DFT results

MgSb4Se7 [C2/m] | r²SCAN+SOC (remark: The undoped crystal's own electrons and holes change the coefficient by 10 μV/K or more up to 10¹⁸ per cm³ at 600 K and up to 10¹⁹ at 900 K, and the second set's often at heavier doping and lower temperature too. Those values, of which some even have their sign reversed, hang on the gap, and on giving electrons and holes the same relaxation time. r2SCAN usually makes a gap too narrow. HSE06 gives these bands a gap of 0.58 eV) | intrinsic electrical conductivity in the most conductive direction divided by the relaxation time at 300 K 0.00046 ×10¹⁸ per Ω m s | intrinsic electrical conductivity in the most conductive direction divided by the relaxation time at 600 K 0.13 ×10¹⁸ per Ω m s | intrinsic electrical conductivity in the most conductive direction divided by the relaxation time at 900 K 1.0 ×10¹⁸ per Ω m s | electrical conductivity divided by relaxation time (undoped, second-best conducting axis, 300 K) 0.00027 ×10¹⁸ per Ω m s | electrical conductivity divided by relaxation time (undoped, second-best conducting axis, 600 K) 0.068 ×10¹⁸ per Ω m s | electrical conductivity divided by relaxation time (undoped, second-best conducting axis, 900 K) 0.52 ×10¹⁸ per Ω m s
In2ZrBr6 [P4/mnc], electrons | HSE06+SOC | thermopower S with 1e+18 carriers/cm³ at 600 K -696 uV/K | thermopower S with 1e+19 carriers/cm³ at 600 K -498 uV/K | thermopower S with 1e+20 carriers/cm³ at 600 K -303 uV/K | thermopower S with 1e+21 carriers/cm³ at 600 K -126 uV/K
Cs2AgTaS4 [Fddd], at 300 K | r²SCAN+rVV10 | lattice contribution to the thermal conductivity 0.47 W m⁻¹ K⁻¹ | phonon thermal conductivity of the isotopically pure crystal 0.47 W m⁻¹ K⁻¹ | lattice thermal conductivity at a grain size of 100 nm 0.41 W m⁻¹ K⁻¹ | phononic thermal diffusivity 0.39 mm²/s | C_V/V 1.21 MJ/(m³ K) | heat-capacity-weighted anharmonic phonon linewidth as a percentage of frequency 6.3
MgZnS2 [Pmc21] | r²SCAN | rms vibrational amplitude of S in the a direction at 298 K 0.099 Å | square root of the b-axis mean-square displacement of S at 298 K 0.097 Å | u_rms of S along c at 298 K 0.099 Å
Fe2TaTe3 [P21/m], at a temperature of 300 K | r²SCAN+rVV10 | frequency below which phonons contribute 50% of κ_L in 100 nm grains 38 cm-1 | frequency below which phonons contribute 90% of κ_L in 100 nm grains 78 cm-1
YAgS2 [P3m1] | r²SCAN (remark: signs depend on the cell's orientation) | linear electrooptic coefficient r22 (ionic term) 3.06 pm/V | linear electrooptic coefficient r51 (ionic term) -2.41 pm/V | linear electrooptic coefficient r13 (ionic term) -0.77 pm/V | linear electrooptic coefficient r33 (ionic term) 1.01 pm/V
InAsO3 [R3m] | r²SCAN (remark: signs depend on the cell's orientation) | electro-optic coefficient r33 -2.87 pm/V | electro-optic coefficient r22 -1.21 pm/V | electro-optic coefficient r51 0.04 pm/V | electro-optic coefficient r13 -0.02 pm/V
Ca4BiSbO [I4mm] | r²SCAN+rVV10 and r²SCAN | band center of the strongest IR absorption 339 cm-1 | intensity of the strongest infrared line 1667 km/mol | infrared intensity sum 3813 km/mol | maximum polar-mode LO frequency ω_LO 385 cm-1